Simulation summary

Task: estimate the DD-r²SCANH with spin-orbit coupling result for CrVO4-type thallic phosphate.
Answer: offset of the lowest direct gap above the band gap computed with DD-r²SCANH 0.46 eV

Task: estimate the DD-r²SCANH with spin-orbit coupling result for Ba2SrCl6 (space group P-3m1, No. 164).
Answer: offset of the lowest direct gap above the band gap computed with DD-r²SCANH 0.06 eV

Task: estimate the DD-r²SCANH with spin-orbit coupling result for CsAuCl6 (space group R-3m).
Answer: offset of the lowest direct gap above the band gap computed with DD-r²SCANH 0.00 eV

Task: estimate the DD-r²SCANH with spin-orbit coupling result for Ca2ScSbO6 (space group R3, No. 146).
Answer: offset of the lowest direct gap above the band gap computed with DD-r²SCANH 0.00 eV

Q: What does DD-r²SCANH with spin-orbit coupling give for Ba2SrPb2O7 (space group Cm, No. 8)?
A: The offset of the lowest direct gap above the band gap computed with DD-r²SCANH is 0.03 eV.

Task: estimate the DD-r²SCANH with spin-orbit coupling result for Sr2MgP2 (space group P21/c, No. 14).
Answer: offset of the lowest direct gap above the band gap computed with DD-r²SCANH 0.01 eV

Q: What does DD-r²SCANH with spin-orbit coupling give for zinc gallium telluride (space group I-42m, No. 121)?
A: The offset of the lowest direct gap above the band gap computed with DD-r²SCANH is 0.08 eV.

Task: estimate the DD-r²SCANH with spin-orbit coupling result for rubidium(I) oxide (space group P-6, No. 174).
Answer: offset of the lowest direct gap above the band gap computed with DD-r²SCANH 0.02 eV